Calculations on the (010) surface of Zr2Ti3N5 in Immm (4.4 Å film) with PBEsol yield a surface energy of 1.52 J/m^2.

With HISS, we obtain for the tetragonal CaPdAuAg (100) surface in I-4m2 (t_film = 8.3 Å) (remark: doubtful: it includes the strain energy of another functional's geometry) a surface energy of 0.82 J/m^2.

Calculations on the cubic MgS2 (001) surface in Pa-3 (t_film = 12.1 Å) with PBEsol yield a surface energy of 0.47 J/m^2.

Calculations on the (100) surface of Ca4Sb2N in I4/mmm (11.8 Å film) with r²SCAN yield a mean nearest-neighbor separation of 2.647 Å, a slab thickness d between the centres of the outermost atoms of 9.595 Å and a shortest interatomic distance of 2.343 Å.

Calculations on the (001) surface of Ag8Al3 in C2/m (10.1 Å film) with LDA (VWN) yield a density of states N(E) averaged over approximately EF ± 0.2 eV of 0.297 states/eV per atom.

Calculations on an indium substitutional on gallium (site 1 of 4) in triclinic Ga4Al4NP7 in P1 (1/8 substitution) with DSH yield a calculated widest band gap in the vicinity of the Fermi level of 1.087 eV and a calculated HOMO-LUMO gap of 1.087 eV.

With r²SCAN+rVV10, we obtain for the tetragonal V4MnAl (110) surface in P4/mmm (t_film = 6.3 Å) (remark: doubtful) a surface energy of 2.37 J/m^2.

With r²SCAN, we obtain for an aluminum substitutional on zinc (site 4 of 4) in monoclinic Be2Zn4SeTe5 in Cm (1/12 substitution) an a-axis length of 15.57 Å, a unit-cell edge length b of 4.162 Å, a unit cell dimension c of 9.924 Å, a ⟨dNN⟩ (dopant site, 4-fold coordination) of 2.631 Å and a volume change per atom of 0.682 %.

With BEEF-vdW, we obtain for the tetragonal PdNiCu4 (110) surface in P4/mmm (t_film = 9.4 Å) a workfunction of 4.98 eV.

With PBEsol, we obtain for the orthorhombic MgNiO3 (100) surface in Pnma (t_film = 7.7 Å) a surface energy of 1.53 J/m^2.

With r²SCAN-L, we obtain for a sulfur substitutional on bromine in tetragonal Cs2OsCl5Br in I4mm (1/4 substitution) a total spin magnetic moment of the cell of 9 μB and a max. atomic spin moment ms of 1.627 μB.

Calculations on the trigonal strontium metatantalate (11-20) surface in P-31m (t_film = 10.6 Å) with HSEsol+SOC (remark: doubtful: it includes the strain energy of another functional's geometry) yield a surface energy of 0.98 J/m^2.